r2SCAN meta-GGA gives Na migration by the interstitial mechanism in La2O3 in P-3m1 (hexagonal, charge +1) a barrier to migration along the (0 0 1) plane of 1.58 eV and an E_m (3D, upper bound) of 2.82 eV.